{"formula": "Ti3Si0.214Ge0.786C2", "sg": "P63/mmc", "case": "random substitutional alloy", "xc": "r2SCAN", "ΔH_mix [meV atom⁻¹]": 0.6, "alloy interaction parameter [eV per shared site]": 0.023, "volumetric mass density [g/cm^3]": 5.23, "departure of the cell volume from Vegard's law (positive if larger) [%]": 0.0}
{"formula": "ScO2", "sg": "C2/m", "case": "interstitial H", "xc": "r2SCAN with HSE06 band edges", "ε(1−/1+) − E_v [eV]": 3.32, "E_c − ε(1−/1+) [eV]": 2.00}
{"formula": "1T-SiTe2", "case": "V_Si^{0} defect, in the silicon-rich limit", "xc": "r2SCAN+rVV10", "remark": "ends as Te on Si's site beside a vacancy of Te", "energy of formation with atoms fixed at their unrelaxed positions [eV]": 1.56}
{"formula": "La0.25Y0.75NbO4", "sg": "C2/c", "case": "random substitutional alloy", "xc": "r2SCAN", "cell volume per atom [Å3/atom]": 13}
{"formula": "Fe5Ir", "sg": "Cmmm", "case": "(110) facet, terminated by Fe over Fe and Ir", "xc": "r2SCAN", "E_vac − E_F [eV]": 4.0}
{"formula": "Ba4HfTi3O12", "sg": "I4mm", "case": "(100) facet, terminated by Ba4O4 over HfTi3O8, from the bulk band edges", "xc": "HSE06", "ionization potential [eV]": 3.8}
{"formula": "ThGeO4", "sg": "I41/amd", "case": "(100) facet, terminated by O over ThGeO2", "xc": "r2SCAN", "occupied surface-state energy relative to the VBM [eV]": 0.30, "directionally averaged tensile surface stress [N/m]": 1.4}
{"formula": "6H-SiC", "case": "V_C defect, Wyckoff position 2b at (1/3, 2/3, 0.04)", "xc": "HSE06", "remark": "further charges may be stable", "PL FWHM (300 K, hole capture, initial charge +1) [eV]": 0.51}